Calculated properties

[r2SCAN+rVV10] isolated slab with 8 metal-atom layers built from bulk ferroelectric Pca21 ZrO2 in the (001) orientation, Ps along c, 1 × (F⁻ adsorbed on the + face, F replacing O on the − face) per cell of area 27 Å² (remark: not checked against measurements): spacing between cation layers 7 and 8 (counted from the polarization's positive face) = 2.517 Å
[r2SCAN+rVV10] vacuum-separated Hf0.5Zr0.5O2 (011) slab containing 8 cation layers and constructed from the monoclinic structure (space group P21/c), layered Hf/Zr ordering, 3 adsorbed H2O per face, 38 Å² surface cell (remark: not checked against measurements; sensitive to the arrangement of H): spacing between cation layers 7 and 8 (counted from the face with the higher vacuum level) = 1.603 Å
[r2SCAN+rVV10] a free-standing (011) film of 8 cation layers cut from polar orthorhombic (Pca21) HfO2, polar axis c, with 5 H2O taken up on each face per 37 Å² cell (remark: not checked against measurements): spacing between cation layers 7 and 8 (counted from the polarization's positive face) = 1.789 Å